Simulation summary

formula & case & functional & remark & result \\
\hline
gas-phase dissociation Zr(NMe2)3(O2CH)⁺ → Zr(NMe2)2(O2CH) + NMe2⁺ (rearranged) & - & ωB97M-V//ωB97X-D3(BJ) & not checked against measurements & dissociation energy D_0 2.66 eV \\
the aqueous conversion of [Sc(C6H4O2)(H2O)4]⁺ (octahedral, singlet, ligand bound by 2 phenolic O) to [Sc(C6H5O2)(OH)(H2O)3]⁺ (octahedral, singlet, ligand bound by 1 phenolic O and 1 phenolic OH, protonated at coordinated phenolic O) & balanced by liquid water; ligand, in any protonation state: catecholate & PBE0-D3(BJ)/SMD//B3LYP-D4 with no outer waters & not checked against measurements & standard free energy change ΔG° at 25 °C 16.8 kJ mol⁻¹ \\